Simulation summary

At the HSE06//r2SCAN+rVV10 level, the removal of one surface atom as GeO(g) on initially clean Ge(100)-p(2×2) with buckled dimers after adsorption of 9.4 O atoms per nm² (in-plane supercell area: 1.28 nm2) (remark: not checked against measurements; a rebuilt layer, which a real surface needn't reach; an upper bound) shows a removal energy (at the easiest site found, with any ligands taken from the surface) of 3.12 eV.
According to r2SCAN ΔSCF on r2SCAN+rVV10 geometries, a C atom (bonded to H, O and 2 C) of intact adsorbed AlMe2(OiPr) on a-Si3N4 with 4.3 NH2/nm² and 4.3 NH/nm² (adsorbate coverage of 0.86 per nm²) (remark: its lab check passed, but had no case like this; one small patch, and a learned potential made the glass; the surface is metastable, as it has a lower form) has a core-level C 1s binding energy (from the vacuum level of the adsorbate-free surface, calibrated to one measured line) of 290.18 eV.